r²SCAN predicts that CaLaPt₂Zn₄ (Amm2) has an elastic modulus c44 of 25.8 GPa, an elastic modulus c55 of 22.6 GPa and an elastic modulus c66 of 47.3 GPa.
r²SCAN predicts that Al₂Ga₃Y₂ (Cmcm) has a density of electronic states at εF of 0.54 per eV per atom.
r²SCAN predicts that Au₇GaZn₂ (C2/c) has a density of states at the Fermi energy including spin-orbit interaction of 0.27 per eV per atom.
r2SCAN+rVV10 gives Bi₂CaS₄ (Cmcm) an elastic modulus c11 of 122 GPa, an elastic modulus c12 of 44.7 GPa, an elastic modulus c13 of 35.1 GPa, an elastic modulus c22 of 99.5 GPa, an elastic modulus c23 of 51.6 GPa and an elastic modulus c33 of 101 GPa.